{"compound": "gaseous Co(C15H23Si2)2 (C15H23Si2 has SMILES C[Si](C)(C)c1cc([Si](C)(C)C)[c-]2ccccc12)", "system": "from the crystal with space group P21/c, 4 formula units per primitive cell", "method": "r2SCAN on an unrelaxed geometry taken from a crystal", "energy of the S = 3/2 state relative to the S = 1/2 state [kJ/mol]": 79, "energy of the S = 5/2 state relative to the S = 1/2 state [kJ/mol]": 389}